Calculated properties

## Mo(110), with half a layer of O in threefold hollows (2×1), surface Mo atom (bonded to 2 O and 10 Mo, and to O of the adsorbate; 1.1 Å below the adsorbate-free surface's top heavy atom) beside intact adsorbed EtOH, coverage 0.89 per nm²
r²SCAN+rVV10 results
shortest Mo–O bond length: 2.04 Å
longest Mo–O bond length: 2.09 Å
smallest bonded Mo–Mo distance: 2.60 Å
maximum bond distance r_max(Mo–Mo): 3.17 Å
molybdenum–oxygen bond distance to the adsorbate: 2.38 Å

## (0001)-oriented 4H-SiC with a single OH attached to every outermost silicon atom, Mo atom (in ClMoO2; bonded to 2 O and Cl, and to 3 O of the surface) of the adsorbed product of the step O-H* + MoO2Cl2 → O-MoO2Cl* + HCl, coverage 1.02 per nm²
r²SCAN+rVV10 results
remark: an idealized termination; the product may have lower forms
shortest Mo–O bond length: 1.68 Å
longest Mo–O bond length: 1.69 Å
bond length d(Mo-Cl): 2.34 Å
length of the shortest bond from molybdenum to surface oxygen: 1.92 Å
d_max(Mo–O) to the surface: 2.51 Å
vertical offset Δz from the highest non-H atom of the pre-adsorption surface: 1.5 Å

## Si(111):H with a single H on every topmost Si atom, Mo atom (in Cl2HMoO2; bonded to 2 O, H and 2 Cl, and to Si of the surface) of reacted MoO2Cl2 (split into Cl2MoO (on H and Si) and O (on Si)), coverage 0.87 per nm²
r²SCAN+rVV10 results
remark: other products may be lower
shortest Mo–O bond length: 1.65 Å
longest Mo–O bond length: 2.23 Å
bond length d(Mo-H): 1.80 Å
shortest Mo–Cl bond length: 2.34 Å
longest Mo–Cl bond length: 2.36 Å
length of the Mo-Si bond to the substrate: 2.61 Å

## Ru(0001) with one hcp-bound O atom per four top-layer Ru atoms (2×2 periodicity), Mo atom (in ClMoO2; bonded to 2 O and Cl, and to O of the surface) of the adsorbed product of the step MoO2Cl2 → MoO2Cl* + Cl*, coverage 0.99 per nm²
r²SCAN+rVV10 results
remark: the product may have lower forms
shortest Mo–O bond length: 1.69 Å
longest Mo–O bond length: 1.77 Å
bond length d(Mo-Cl): 2.38 Å
length of the Mo-O bond to the substrate: 1.92 Å
vertical offset Δz from the highest non-H atom of the pre-adsorption surface: 1.3 Å

## pristine Al(111), Mo atom (in MoO2; bonded to 2 O, and to 9 Al of the surface) of the adsorbed product of the step MoO2Cl* → MoO2* + Cl* (earlier: MoO2Cl2 dissociates at its bond to Cl), coverage 0.91 per nm²
r²SCAN+rVV10 results
remark: the product may have lower forms
shortest Mo–O bond length: 2.35 Å
longest Mo–O bond length: 2.43 Å
length of the shortest bond from molybdenum to surface aluminum: 2.66 Å
d_max(Mo–Al) to the surface: 2.82 Å
vertical offset Δz from the highest non-H atom of the pre-adsorption surface: -0.1 Å

## pristine Co(0001), Mo atom (in MoO2; bonded to 2 O, and to 3 Co of the surface) of the adsorbed product of the step MoO2Cl* → MoO2* + Cl* (earlier: MoO2Cl2 dissociates at its bond to Cl), coverage 1.19 per nm²
r²SCAN+rVV10 results
remark: the product may have lower forms
shortest Mo–O bond length: 1.69 Å
longest Mo–O bond length: 1.92 Å
length of the shortest bond from molybdenum to surface cobalt: 2.34 Å
d_max(Mo–Co) to the surface: 2.77 Å
vertical offset Δz from the highest non-H atom of the pre-adsorption surface: 2.0 Å

## hydroxylated bixbyite Y2O3(111), with 3.1 bridging OH per nm², Mo atom (in ClMoO2; bonded to 2 O and Cl, and to O of the surface) of the adsorbed product of the step O-H* + MoO2Cl2 → O-MoO2Cl* + HCl, coverage 0.52 per nm²
r²SCAN+rVV10 results
remark: the product may have lower forms
shortest Mo–O bond length: 1.72 Å
longest Mo–O bond length: 1.73 Å
bond length d(Mo-Cl): 2.27 Å
length of the Mo-O bond to the substrate: 1.74 Å
vertical offset Δz from the highest non-H atom of the pre-adsorption surface: 1.6 Å

## pristine Pt(111), Mo atom (in MoO2; bonded to 2 O, and to 4 Pt of the surface) of the adsorbed product of the step MoO2Cl* → MoO2* + Cl* (earlier: MoO2Cl2 dissociates at its bond to Cl), coverage 0.94 per nm²
r²SCAN+rVV10 results
remark: the program warned about the relaxation's electronic state; the product may have lower forms
shortest Mo–O bond length: 1.69 Å
longest Mo–O bond length: 1.70 Å
length of the shortest bond from molybdenum to surface platinum: 2.49 Å
d_max(Mo–Pt) to the surface: 3.18 Å
vertical offset Δz from the highest non-H atom of the pre-adsorption surface: 2.1 Å

## bare monoclinic HfO2(-111), Mo atom (in ClMoO2; bonded to 2 O and Cl, and to 2 O of the surface) of the adsorbed product of the step MoO2Cl2 → MoO2Cl* + Cl*, coverage 0.76 per nm²
r²SCAN+rVV10 results
remark: the product may have lower forms
shortest Mo–O bond length: 1.72 Å
longest Mo–O bond length: 1.76 Å
bond length d(Mo-Cl): 2.25 Å
length of the shortest bond from molybdenum to surface oxygen: 1.84 Å
d_max(Mo–O) to the surface: 2.24 Å
vertical offset Δz from the highest non-H atom of the pre-adsorption surface: 1.0 Å

## pristine Rh(111), Mo atom (bonded to 2 O and 2 Cl, and to Rh of the surface) of intact adsorbed MoO2Cl2, coverage 1.01 per nm²
r²SCAN+rVV10 results
remark: at best metastable, as a reacted form is lower
shortest Mo–O bond length: 1.76 Å
longest Mo–O bond length: 1.77 Å
shortest Mo–Cl bond length: 2.31 Å
longest Mo–Cl bond length: 2.49 Å
length of the Mo-Rh bond to the substrate: 2.63 Å
vertical offset Δz from the highest non-H atom of the pre-adsorption surface: 2.3 Å

## hydroxylated monoclinic ZrO2(-111), with 4.5 bridging OH per nm², Mo atom (bonded to 2 O and 2 Cl, and to 2 O of the surface) of intact adsorbed MoO2Cl2, coverage 0.75 per nm²
r²SCAN+rVV10 results
remark: a bond of the surface opens
shortest Mo–O bond length: 1.70 Å
longest Mo–O bond length: 1.75 Å
shortest Mo–Cl bond length: 2.29 Å
longest Mo–Cl bond length: 2.57 Å
length of the shortest bond from molybdenum to surface oxygen: 2.00 Å
d_max(Mo–O) to the surface: 2.19 Å